DFT results

At the r2SCAN level, an O atom (bonded to 1 In and 2 Ga at 1.84 to 2.22 Å) in amorphous 3:1:1 indium-gallium-zinc oxide (defect-free, quenched sample 8) (remark: such values missed their lab check; a learned potential made the glass) shows a quadrupole coupling C_Q of ¹⁷O of 4.51 MHz and a field-gradient asymmetry η of 0.60.